With r²SCAN+rVV10, we obtain for vacancy-compensated Lu-doped ZrO2 (monoclinic, P21/c) with 12.5% Lu on cation sites and 3.12% vacancies on O sites (σ = 0, single SQS configuration, Zr28Lu4O62) a mean static dielectric constant at fixed strain of 18.7, a lowest principal static dielectric constant at constant strain of 15.9, an intermediate principal static dielectric constant (strain-clamped) of 19.8 and a maximum principal static dielectric constant, strain-clamped of 20.4.

With r²SCAN+rVV10, we obtain for polar orthorhombic (Pca21) ZrO2 with Sr on 3.12% of the cation sites and compensating vacancies on 1.56% of the O sites ((111) film at -3% biaxial strain, one quasi-random Zr31SrO63 cell) (remark: not checked against measurements) a mean static dielectric constant at fixed strain of 24.4, a through-thickness static dielectric constant at fixed strain of 26.3, a mean high-frequency relative permittivity of 5.01, a κ along the long axis a (static, fixed strain) of 20.1, a clamped static relative permittivity along b of 23.8 and a static dielectric tensor component ε_33 at fixed strain, with 3 along the polar axis c of 29.2.

With r²SCAN+rVV10, we obtain for Sn-doped monoclinic Hf0.5Zr0.5O2 (P21/c) with 6.25% of cation sites substituted (in-plane lattice fixed to the polar phase's (001) plane at +2% biaxial strain, most stable orientation of this phase, one Hf15Zr15Sn2O64 special quasirandom structure) (remark: not checked against measurements) a mean static dielectric constant at fixed strain of 18.4, an out-of-plane static dielectric constant at constant strain, long and twofold axes lying in the film plane of 21.0, a mean high-frequency relative permittivity of 4.69, a lowest principal static dielectric constant at constant strain of 15.3, an intermediate principal static dielectric constant (strain-clamped) of 18.8 and a maximum principal static dielectric constant, strain-clamped of 21.2.

Calculations on rutile-type TiO2 with 2 substitutional Al on the Ti sublattice and 1 vacancy on the O sublattice per 16-formula-unit cell (lowest arrangement found, (100) film at -1% biaxial strain, space group Cm, the ideal rutile cell's axes, single domain at 0 K and fixed strain) with DFT-LDA (remark: the same calculation in r2SCAN+rVV10 missed its lab check; the rutile cell can't hold a distortion that may lower it; undoped rutile TiO2 comes out much too soft) yield an average static permittivity ⟨ε_s⟩ of 120, an out-of-plane ε(0) of 75.6, a zero-frequency relative permittivity along a of 75.9, a static κ along the b axis of 66.7 and a static permittivity parallel to the c axis of 218.

Calculations on perovskite-type CaTiO3 in which yttrium replaces 2 of the calcium atoms and aluminum replaces 2 of the titanium atoms in 8 formula units (monodomain at 0 K and constant strain, one unstressed quasi-random configuration, SG P1, pseudocubic lattice parameters a ≤ b ≤ c) with r²SCAN+rVV10 with PBEsol's Born charges and ε∞ (remark: this method missed its lab check; the perovskite cell's tilts and polarity may come from its cation order; the cell is polar, so this may be a frozen ferroelectric's response; r2SCAN+rVV10 overestimates undoped CaTiO3's permittivity) yield an average static permittivity ⟨ε_s⟩ of 66.1, a zero-frequency relative permittivity along a of 71.2, a static κ along the b axis of 61.5 and a static permittivity parallel to the c axis of 65.7.

Calculations on o-ZrO2 (Pca2₁, polar) with 1.56% of O sites vacant and uncompensated ((001)-oriented layer strained -2% along both in-plane axes, Zr32O63 cell) with r2SCAN meta-GGA (remark: not checked against measurements) yield a mean static dielectric constant at fixed strain of 24.1, a through-thickness static dielectric constant at fixed strain of 26.6, a mean high-frequency relative permittivity of 5.26, a κ along the long axis a (static, fixed strain) of 20.7, a clamped static relative permittivity along b of 25.0 and a static dielectric tensor component ε_33 at fixed strain, with 3 along the polar axis c of 26.6.

With r2SCAN meta-GGA, we obtain for Ca-doped, O-deficient tetragonal Hf0.5Zr0.5O2 (P42/nmc) with Ca on 3.12% of cation sites and compensating vacancies on 1.56% of O sites (in-plane lattice fixed to the polar phase's (111) plane at -2% biaxial strain, most stable orientation of this phase, one Zr16Hf15CaO63 special quasirandom structure) (remark: the same calculation in r2SCAN+rVV10 missed its lab check; the tetragonal cell is distorted, and is tetragonal only on average) a mean static dielectric constant at fixed strain of 29.1, a static permittivity normal to the film at fixed strain, with its fourfold axis at about 55° to the film's normal of 30.4, a lowest principal static dielectric constant at constant strain of 21.7, an intermediate principal static dielectric constant (strain-clamped) of 32.5 and a maximum principal static dielectric constant, strain-clamped of 33.0.

With r²SCAN+rVV10, we obtain for tetragonal HfO2 (P42/nmc) whose cation sites are 6.25% Y and 3.12% Ti and whose O sites are 1.56% vacant for charge compensation (σ = 0, single SQS configuration, Hf29Y2TiO63) (remark: this method missed its lab check) a mean static dielectric constant at fixed strain of 38.4, a lowest principal static dielectric constant at constant strain of 20.6, an intermediate principal static dielectric constant (strain-clamped) of 45.5 and a maximum principal static dielectric constant, strain-clamped of 49.0.